Simulation summary

- LiTe (Cmcm): r2SCAN+rVV10 calculated band gap 0.00 eV
- tetragonal HfNb₂H₄ (I4₁/a): DFT (r2SCAN) calculated band gap 0.00 eV
- perovskite samarium chromite: hybrid DFT (HSE06) (remark: 4f levels left out) calculated band gap 4.41 eV
- Ge2P2S6 (P3): r2SCAN+D4 calculated band gap 0.41 eV
- monoclinic antimony phosphate (P2₁/m): vdW-DF3-opt2 calculated band gap 3.94 eV
- orthorhombic K₂P₃ (Fmmm): r2SCAN+rVV10 calculated band gap 0.87 eV
- CaAlTeBr3 (P3m1): hybrid DFT (HSE06) calculated band gap 3.50 eV
- orthorhombic Li₇AuN₂ (Cmmm): r2SCAN+rVV10 calculated band gap 0.22 eV
- monoclinic KNa₂BP₂ (C2/m): DD-RSH-CAM calculated band gap 3.31 eV
- monoclinic CsMoO₃F (Cm): hybrid DFT (HSE06) calculated band gap 3.71 eV
- hexagonal K₂Mg₃AgSb₃ (P6̄): DFT (r2SCAN) calculated band gap 0.62 eV
- orthorhombic TaCoP (Pnma): DFT (r2SCAN) calculated band gap 0.00 eV